r2SCAN+rVV10 predicts that barium tetrathiophosphate (Ba3P2S8) (P21/c) has a bulk modulus K of 36 GPa.

r2SCAN meta-GGA predicts that Ag2BiO3 (Pnn2) has a bulk modulus K of 109 GPa.

r2SCAN meta-GGA predicts that BaCr2AsO10 (P-1) has a bulk modulus K of 36 GPa.

r2SCAN meta-GGA predicts that CaLaAgIn (F-43m) has a bulk modulus K of 48 GPa.